hydrogenated a-SiCN containing 39 atom % H (Si₃₆N₂₂C₂₈H₅₄ supercell), reaction Si-H + HCl → Si-Cl + H2 of one molecule with one Si-H bond, at one 1.5 Å bond picked as typical, with the attacked Si bonded to 1 H, 1 N and 2 C, and the leaving H to 1 Si
functional: PBE0-D3(BJ) on r²SCAN+rVV10 geometries
remark: not checked against measurements; the glass is a bond-switching model
energy of the molecule beside the bond before it reacts (relative to the free gas and the empty glass): -0.46 eV

methylated silica glass (SiCOH) with three Si atoms for every two methyl groups (simulation cell Si₂₇C₁₈O₄₅H₅₄), reaction Si-CH3 + HF → Si-F + CH4 of one molecule with one Si-CH3 bond, at one 1.83 Å bond picked as typical, with the attacked Si bonded to 3 O and 1 C, and the leaving C to 3 H and 1 Si at angles of 108°, 111° and 113° to the bond
functional: r²SCAN on r²SCAN+rVV10 geometries
remark: not checked against measurements; the glass is a bond-switching model
energy of the molecule beside the bond before it reacts (relative to the free gas and the empty glass): -0.30 eV